Computed values

Formula & Case & Functional & Remark & Result \\
\hline
non-crystalline La$_{0.95}$Hf$_{0.05}$O$_{1.52}$ & - & r2SCAN+rVV10 & a learned potential made the glass & ρ 6.369 g cm⁻³; elastic modulus (E) 74.446 GPa; average cation coordination 6.325; average nearest-neighbor bond length 2.436 angstrom; formation energy -3.655 eV atom⁻¹ \\
non-crystalline hafnium aluminum oxynitride (Al/(Hf+Al) = 0.29, N/(N+O) = 0.1) & - & r2SCAN+rVV10 & a learned potential made the glass; this method failed its lab check; its conductivities tend to be low & κ at 300 K in the Allen-Feldman model 0.858 W m-1 K-1; D$_{th}$ at 300 K 0.334 mm²/s \\
non-crystalline Al$_{0.59}$Ti$_{0.32}$Hf$_{0.09}$O$_{1.71}$ & - & r2SCAN with HSE06's shift & a learned potential made the glass & calculated Tauc gap energy E$_T$ 4.321 eV; index of refraction at 633 nm 1.945 \\
non-crystalline Zr$_{0.57}$Sc$_{0.35}$Sr$_{0.08}$O$_{1.75}$ & - & r2SCAN+rVV10 & a learned potential made the glass; this method failed its lab check; its conductivities tend to be low & Allen-Feldman thermal conductivity at 100 K 0.481 W m-1 K-1; Allen-Feldman thermal conductivity at 150 K 0.694 W m-1 K-1; Allen-Feldman thermal conductivity at 200 K 0.844 W m-1 K-1; Allen-Feldman thermal conductivity at 250 K 0.945 W m-1 K-1; Allen-Feldman thermal conductivity at 400 K 1.10 W m-1 K-1; Allen-Feldman thermal conductivity at 500 K 1.14 W m-1 K-1 \\
non-crystalline Ta$_{0.84}$La$_{0.16}$O$_{2.34}$ & - & r2SCAN+rVV10 & a learned potential made the glass; this method failed its lab check; its conductivities tend to be low & κ at 300 K in the Allen-Feldman model 0.646 W m-1 K-1; D$_{th}$ at 300 K 0.297 mm²/s \\
amorphous Na2Si2O5 & V on Si's site, mean over sites & HSE & this method failed its lab check; a learned potential made the glass; HSE06 spreads holes too much in silica; often metastable & transition level ε(-1/-2) measured from the VBM 5.32 eV; transition level ε(-1/-2) measured down from the CBM -0.11 eV \\
non-crystalline Ga$_{0.09}$Si$_{0.06}$Te$_{0.578}$Se$_{0.272}$ & - & r2SCAN+D3 & a learned potential made the glass & formation energy -0.104 eV atom⁻¹ \\
non-crystalline O-Sc (40 at.% Sc, balance O) & F$_{\mathrm{O}}$, site-averaged, E$_F$ − E$_{VBM}$ = 0, reservoirs: F$_2$ molecules and O$_2$ molecules & HSE & this method failed its lab check; a learned potential made the glass & formation energy of the defect with charge +1 -3.73 eV \\
non-crystalline lanthanum hafnium oxynitride (Hf/(La+Hf) = 0.27, N/(N+O) = 0.06) & - & r2SCAN+rVV10 & a learned potential made the glass; this method failed its lab check; its conductivities tend to be low & Allen-Feldman thermal conductivity at 100 K 0.423 W m-1 K-1; Allen-Feldman thermal conductivity at 150 K 0.556 W m-1 K-1; Allen-Feldman thermal conductivity at 200 K 0.645 W m-1 K-1; Allen-Feldman thermal conductivity at 250 K 0.703 W m-1 K-1; Allen-Feldman thermal conductivity at 400 K 0.786 W m-1 K-1; Allen-Feldman thermal conductivity at 500 K 0.810 W m-1 K-1 \\
non-crystalline In$_{0.84}$Si$_{0.16}$O$_{1.58}$ & - & r2SCAN+rVV10 & a learned potential made the glass; this method failed its lab check; its conductivities tend to be low & Allen-Feldman thermal conductivity at 600 K 0.800 W m-1 K-1 \\
non-crystalline Ta$_{0.32}$Zr$_{0.31}$Hf$_{0.25}$Si$_{0.12}$O$_{2.16}$ & - & r2SCAN+rVV10 & a learned potential made the glass; this method failed its lab check; its conductivities tend to be low & Allen-Feldman thermal conductivity at 100 K 0.369 W m-1 K-1; Allen-Feldman thermal conductivity at 150 K 0.502 W m-1 K-1; Allen-Feldman thermal conductivity at 200 K 0.601 W m-1 K-1; Allen-Feldman thermal conductivity at 250 K 0.673 W m-1 K-1; Allen-Feldman thermal conductivity at 400 K 0.795 W m-1 K-1; Allen-Feldman thermal conductivity at 500 K 0.835 W m-1 K-1 \\
non-crystalline O-Zr-Al (18.2 at.% Zr and 18.2 at.% Al, balance O) & P$_{\mathrm{Al}}$ & HSE & this method missed its lab check; a learned potential made the glass; only 3 of 6 sites gave a value & trap level σ over sites (vertical transition +1 → +2, energies from E$_v$) 0.70 eV; trap level σ over sites (vertical transition +1 → 0, energies from E$_v$) 0.48 eV \\